crystal & space group & system & theory & remark & result \\
\hline
bond-breaking step HCHO* → CH$_2$* + O* on oxygen-precovered molybdenum (110), 10.7 O nm⁻² & - & 1.12 nm² cell & harmonic transition-state theory on optB88-vdW//rev-vdW-DF2 & the same calculation in rev-vdW-DF2 missed its lab check on clean surfaces' barriers; the layer has a lower arrangement that the search missed; any barrier to entering the layer is left out & log10 of the reactive sticking coefficient at 300 °C, neglecting site blocking by the layer 0.0 \\
ZrSi$_2$ & #63 & Ta in an interstitial position & RPBE on r2SCAN geometries & not checked against measurements & Ta defect formation energy (reference: elemental bulk Ta) 2.66 eV \\
amorphous Ga-Zn-O with Ga:Zn = 5:1 & - & Ga atom (bonded to 4 O; 3.70 Å from the defect) at two interstitial H from a split H2 (charge 0; as one H on metal and a hydroxyl; the metals nearest to either H are Ga at 1.6 Å, Ga at 2.4 Å, Ga at 2.5 Å, Zn at 2.8 Å and Ga at 3.0 Å) & LAK on r2SCAN geometries & such values missed their lab check; a learned potential made the glass & ⁷¹Ga C_Q 23.7 MHz \\
Al$_2$O$_3$(0001) (α phase, clean surface) & - & Cl atom (bonded to W; Cl-W 2.27 Å) of intact adsorbed WOCl4, coverage 0.73 per nm² & r2SCAN on r2SCAN+rVV10 geometries & partly dissociated, with a bond stretched by over 18%; at best metastable, as a reacted form is lower; a bond of the surface opens; less sure, as electrons probably drifted into a level that the hole pulls down & final-state partial charge on Cl from Bader analysis, including the charge of the core hole 0.12 e; Bader electrons gained by the adsorbate upon core-hole creation (overestimates the charge transfer) 0.25 \\
one Si atom on free-standing graphene with a C6-ring vacancy & - & - & RPBE-D3(0) on r2SCAN+rVV10 geometries & r2SCAN+rVV10 missed the one such barrier measured; the top is no saddle, but the path's highest minimum; only between two bound sites, not for getting free; leaving the opening costs more; partly strain, at r2SCAN+rVV10's lattice constant & penetration barrier through the sheet from the landing site 0.00 eV \\
atomic Cl adsorbed on Ni/Si-terminated NiSi(111) precovered with 1.9 (EtCp) per nm² & - & 1.54 nm² cell & rev-vdW-DF2 & this method missed its lab check on clean surfaces; the clean surface's cell may differ in width & change in adsorption energy relative to the clean surface (positive = weaker binding) -0.09 eV \\
amorphous In-Ga oxide (In:Ga = 1:1) & - & O atom (bonded to 1 In and 2 Ga at 1.81 to 2.18 Å), defect-free, quenched sample 5 & HSE06 on r2SCAN geometries & such values missed their lab check; a learned potential made the glass & ¹⁷O quadrupolar coupling constant C_Q 4.80 MHz \\
the reaction Ru(tmm)(CO)3* → Ru(CO)3* + tmm* on Ru(10-15) precovered with 8.9 CO per nm² & - & 1.69 nm² cell, tmm: trimethylenemethane & optB88-vdW//rev-vdW-DF2 & the same calculation in rev-vdW-DF2 missed its lab check on clean surfaces' barriers; the saddle has no imaginary mode on a rigid slab; the clean surface's value is doubtful & transition-state energy relative to that on the clean surface, both referenced to the gas phase 2.42 eV \\
MoP & #187 & freestanding (11-20) thin film (t = 0.65 nm), 4 atomic layers, with 5.6 F atoms/nm² adsorbed in an ordered layer on the top face, 300 K, current along [1-100] & r²SCAN & not checked against measurements; very sensitive to the Fermi level & Sharvin conductance per width G$_{Sh}$/W at a Fermi-level offset of -0.2 eV 2.36 G₀/nm; Sharvin conductance per width G$_{Sh}$/W at a Fermi-level offset of -0.1 eV 2.02 G₀/nm; Sharvin conductance per width G$_{Sh}$/W at a Fermi-level offset of +0.1 eV 0.811 G₀/nm; Sharvin conductance per width G$_{Sh}$/W at a Fermi-level offset of +0.2 eV 1.30 G₀/nm \\
the gas-phase protolysis MoI4 + CH3CH(CH3)OH → Mo(CH3CH(CH3)O)I3 + HI & - & - & ωB97M-V//ωB97X-D3(BJ) & this method missed its lab check on activation energies & transition-state enthalpy relative to the separated reactants at 298 K for the triplet pathway 11.3 kJ/mol \\
amorphous oxide with a metal composition of In:Ga:Zn = 3:1:1 & - & O atom (bonded to 2 In and 2 Zn; 3.37 Å from the defect) at interstitial H (charge +1; as a hydroxyl; nearest metals Ga at 2.4 Å, Zn at 2.4 Å, Zn at 2.7 Å, In at 3.0 Å and In at 3.2 Å) & r²SCAN & not checked against measurements; a learned potential made the glass; without the cell's charged background, about 0.2 eV higher per unit of positive charge; with the core hole its sign may differ & initial-state oxygen 1s core-electron binding energy minus its mean value in the film without defects -0.02 eV; O 1s binding energy shift in the initial-state approximation, relative to the same atom without the defect 0.15 eV \\
diamond cubic Si & Fd-3m & Zn on Si's site next to interstitial Na, net spin 1 μB at charge 0 and 0 μB at charge -1 & HSE06 & - & ΔQ (0/-1) 1.79 amu^½ Å; ΔR$_{max}$ between charge states 0 and -1 0.17 Å \\